| Crystal | Symmetry | Theory | Result | experimental value |
|---|---|---|---|---|
| BaGeO3 | P212121 | r2SCAN shifted to the HSE06 gap | zero-frequency electronic refractive index 1.74; ε_∞ 3.01; RI at 589 nm 1.76; birefringence in the long-wavelength limit 0.028; Δn at 589 nm 0.029; Abbe's number 49 | BaGeO3 (hexagonal): refractive index 1.678 (at 589 nm, least principal value) |
| Ru2Ge3 | P-4c2 | r2SCAN meta-GGA | electron occupation of the 4d subshell per ruthenium atom 7.5; ruthenium 4d band centre (filled states only, valence band top at zero) -2.86 eV; electron occupation of the 4s subshell per germanium atom 1.4; germanium 4s band centre (filled states only, valence band top at zero) -8.97 eV; electron occupation of the 4p subshell per germanium atom 2.5; germanium 4p band centre (filled states only, valence band top at zero) -4.05 eV | - |
| wurtzite-derived BeSiN2 | - | r2SCAN meta-GGA | hydrostatic pressure coefficient of the energy gap -3.7 meV/GPa; calculated slope of E_g versus the natural logarithm of volume 0.86 eV; calculated V(∂E_g^dir/∂V) 0.69 eV; hydrostatic bulk modulus 236 GPa | - |
| YNiZn4 | Pmma | r2SCAN meta-GGA | real part of the dielectric constant at a wavelength of 633 nm -3.0; absorptive part ε_2 of the complex permittivity for 633 nm light 16 | - |
| Sr3Ag4Sn4 | Immm | r2SCAN meta-GGA | real part of the dielectric constant at a wavelength of 633 nm 5.0; absorptive part ε_2 of the complex permittivity for 633 nm light 11 | - |
| ScAgAu2Al2 | P-3m1 | r2SCAN meta-GGA | calculated E_gap 0.00 eV | - |
| C17H14N2O3 | P-1 | r2SCAN+rVV10 | electron effective mass 4.10 m₀ | - |
| TiNbRhAu | P4mm | r2SCAN meta-GGA | free-carrier plasma energy without interband screening 5.30 eV; lowest bare plasma energy over all polarisations 4.45 eV; ħω of the lowest plasmon 11.83 eV; plasmonic quality factor −ε_1/ε_2 at 633 nm 0.24; solar absorptivity of the opaque material 36 %; visible light transmittance of a 10 nm film 21 % | - |
| LiSO3Br | C2/m | r2SCAN+rVV10 | ⟨V_Bader⟩(Li) 3.2 Å3; ⟨V_Bader⟩(S) 5.4 Å3; ⟨V_Bader⟩(Br) 36.8 Å3; ⟨V_Bader⟩(O) 17.9 Å3 | - |
| Ti5VC5 | C2/m | r2SCAN meta-GGA | lightness (L*) 74; a* 2; CIELAB b* 1; C* value in CIELAB color space 2 | - |
| Fe5O2F8 | P2_1/c | r2SCAN+U | magnetisation μ_0M 0.13 T | - |
| Li3Pu2TiS6 | C2/m | HSE06 hybrid DFT | calculated E_g (direct) 1.66 eV | - |